First-principles data

| Compound | Space group | System | Theory | Remark | Isotropic HFCC of magnesium-25 [MHz] | Anisotropic ²⁵Mg hyperfine coupling constant b (A∥ = a + 2b) [MHz] |
|---|---|---|---|---|---|---|
| magnesium oxide (MgO) | Fm-3m, No. 225 | (N<sub>O</sub>–V<sub>Mg</sub>) defect complex, charge 0, spin 1/2, about Cs symmetry, nucleus: Mg with 5 O at 2.00 to 2.15 Å, 2.55 Å from the atom with the most spin | HSE06 | this charge is never the stable one; the isotropic part lacks core polarization | 0.22 | -0.36 |